First-principles data

Calculations on Ti2Bi3Sb (Fmm2) with r2SCAN yield a shear elastic modulus of 41.9 GPa, a modulus of elasticity in tension of 106 GPa, a Poisson ratio of 0.27, a density of 9.85 g/cc, a bulk modulus −V(∂P/∂V) of 75.7 GPa and an elastic anisotropy (universal index) of 0.55.
With r2SCAN+rVV10, we obtain for C16H20CuN4O6 (P-1) a shear elastic modulus of 8.4 GPa, a modulus of elasticity in tension of 22.2 GPa, a Poisson ratio of 0.32, a density of 1.70 g/cc, a bulk modulus −V(∂P/∂V) of 12.0 GPa and an elastic anisotropy (universal index) of 16.
Calculations on Sr3LaNb3O12 (R3) with r2SCAN yield a shear elastic modulus of 62.7 GPa, a modulus of elasticity in tension of 162 GPa, a Poisson ratio of 0.29, a density of 5.71 g/cc, a bulk modulus −V(∂P/∂V) of 125 GPa and an elastic anisotropy (universal index) of 0.58.
Calculations on SrNdCuS3 (Pnma) with r2SCAN yield a shear elastic modulus of 32.7 GPa, a modulus of elasticity in tension of 82.0 GPa, a Poisson ratio of 0.25, a density of 4.71 g/cc, a bulk modulus −V(∂P/∂V) of 53.9 GPa and an elastic anisotropy (universal index) of 0.52.
Calculations on Mg2Zr (I4/mmm) with r2SCAN yield a shear elastic modulus of 40.3 GPa, a modulus of elasticity in tension of 97.9 GPa, a Poisson ratio of 0.22, a density of 3.48 g/cc, a bulk modulus −V(∂P/∂V) of 57.0 GPa and an elastic anisotropy (universal index) of 1.4.
With r2SCAN+rVV10, we obtain for Sr5Mg2Sb5F (Cmcm) a shear elastic modulus of 26.9 GPa, a modulus of elasticity in tension of 66.2 GPa, a Poisson ratio of 0.23, a density of 4.73 g/cc, a bulk modulus −V(∂P/∂V) of 40.5 GPa and an elastic anisotropy (universal index) of 0.21.
With r2SCAN+rVV10, we obtain for GeO (Pmn21) a shear elastic modulus of 27.1 GPa, a modulus of elasticity in tension of 65.4 GPa, a Poisson ratio of 0.21, a density of 4.80 g/cc, a bulk modulus −V(∂P/∂V) of 25.8 GPa and an elastic anisotropy (universal index) of 3.6.
With r2SCAN, we obtain for Tb2RuGe2 (C2/m) a shear elastic modulus of 55.4 GPa, a modulus of elasticity in tension of 141 GPa, a Poisson ratio of 0.27, a density of 9.04 g/cc, a bulk modulus −V(∂P/∂V) of 103 GPa and an elastic anisotropy (universal index) of 0.23.
With r2SCAN, we obtain for Y3AuIn2 (P4/mmm) a shear elastic modulus of 31.8 GPa, a modulus of elasticity in tension of 82.9 GPa, a Poisson ratio of 0.30, a density of 7.55 g/cc, a bulk modulus −V(∂P/∂V) of 70.0 GPa and an elastic anisotropy (universal index) of 0.96.
With r2SCAN, we obtain for BaCrTeO6 (C2) a shear elastic modulus of 37.8 GPa, a modulus of elasticity in tension of 101 GPa, a Poisson ratio of 0.33, a density of 5.16 g/cc, a bulk modulus −V(∂P/∂V) of 92.3 GPa and an elastic anisotropy (universal index) of 2.6.
With r2SCAN, we obtain for FeRh2Ir (I4/mmm) a shear elastic modulus of 141 GPa, a modulus of elasticity in tension of 359 GPa, a Poisson ratio of 0.28, a density of 13.9 g/cc, a bulk modulus −V(∂P/∂V) of 267 GPa and an elastic anisotropy (universal index) of 0.66.
Calculations on VCrRuAl (F-43m) with r2SCAN yield a shear elastic modulus of 114 GPa, a modulus of elasticity in tension of 285 GPa, a Poisson ratio of 0.24, a density of 7.13 g/cc, a bulk modulus −V(∂P/∂V) of 185 GPa and an elastic anisotropy (universal index) of 0.20.
With r2SCAN, we obtain for Mg3Ni2Rh (P-3m1) a shear elastic modulus of 63.3 GPa, a modulus of elasticity in tension of 159 GPa, a Poisson ratio of 0.26, a density of 5.80 g/cc, a bulk modulus −V(∂P/∂V) of 109 GPa and an elastic anisotropy (universal index) of 0.44.
Calculations on K2MgV2O7 (P42/mnm) with r2SCAN yield a shear elastic modulus of 17.8 GPa, a modulus of elasticity in tension of 46.5 GPa, a Poisson ratio of 0.31, a density of 2.64 g/cc, a bulk modulus −V(∂P/∂V) of 39.1 GPa and an elastic anisotropy (universal index) of 0.57.
With r2SCAN, we obtain for Dy3GaO6 (Cmc21) a shear elastic modulus of 70.0 GPa, a modulus of elasticity in tension of 183 GPa, a Poisson ratio of 0.31, a density of 8.23 g/cc, a bulk modulus −V(∂P/∂V) of 156 GPa and an elastic anisotropy (universal index) of 0.38.
Calculations on C16H14CaO8 (C2/c) with r2SCAN+rVV10 yield a shear elastic modulus of 6.7 GPa, a modulus of elasticity in tension of 17.5 GPa, a Poisson ratio of 0.31, a density of 1.58 g/cc, a bulk modulus −V(∂P/∂V) of 13.4 GPa and an elastic anisotropy (universal index) of 3.0.
With r2SCAN, we obtain for TbRhIn (P-62m) a shear elastic modulus of 32.3 GPa, a modulus of elasticity in tension of 88.0 GPa, a Poisson ratio of 0.36, a density of 9.87 g/cc, a bulk modulus −V(∂P/∂V) of 107 GPa and an elastic anisotropy (universal index) of 0.41.
Calculations on Sr5Ca5Sb6 (Amm2) with r2SCAN+rVV10 yield a shear elastic modulus of 26.4 GPa, a modulus of elasticity in tension of 64.2 GPa, a Poisson ratio of 0.21, a density of 4.29 g/cc, a bulk modulus −V(∂P/∂V) of 36.2 GPa and an elastic anisotropy (universal index) of 0.34.
Calculations on BaSr11Al4O16F4 (P422) with r2SCAN yield a shear elastic modulus of 61.4 GPa, a modulus of elasticity in tension of 153 GPa, a Poisson ratio of 0.25, a density of 4.97 g/cc, a bulk modulus −V(∂P/∂V) of 99.4 GPa and an elastic anisotropy (universal index) of 0.13.
Calculations on La3Au7Ge4 (C2/m) with r2SCAN yield a shear elastic modulus of 29.3 GPa, a modulus of elasticity in tension of 80.2 GPa, a Poisson ratio of 0.37, a density of 11.8 g/cc, a bulk modulus −V(∂P/∂V) of 102 GPa and an elastic anisotropy (universal index) of 1.9.
With r2SCAN+rVV10, we obtain for BaSrMgSbP (Cmc21) a shear elastic modulus of 24.5 GPa, a modulus of elasticity in tension of 61.1 GPa, a Poisson ratio of 0.24, a density of 4.17 g/cc, a bulk modulus −V(∂P/∂V) of 39.3 GPa and an elastic anisotropy (universal index) of 0.48.
Calculations on BaPd3In2 (P6/mmm) with r2SCAN yield a shear elastic modulus of 39.3 GPa, a modulus of elasticity in tension of 102 GPa, a Poisson ratio of 0.30, a density of 8.63 g/cc, a bulk modulus −V(∂P/∂V) of 84.1 GPa and an elastic anisotropy (universal index) of 0.14.
Calculations on SrLaMnNbO6 (Pc) with r2SCAN+U yield a shear elastic modulus of 64.7 GPa, a modulus of elasticity in tension of 169 GPa, a Poisson ratio of 0.31, a density of 5.90 g/cc, a bulk modulus −V(∂P/∂V) of 146 GPa and an elastic anisotropy (universal index) of 0.15.
Calculations on BaLaTe2 (R-3m) with r2SCAN+rVV10 yield a shear elastic modulus of 23.9 GPa, a modulus of elasticity in tension of 60.9 GPa, a Poisson ratio of 0.28, a density of 5.86 g/cc, a bulk modulus −V(∂P/∂V) of 45.1 GPa and an elastic anisotropy (universal index) of 2.8.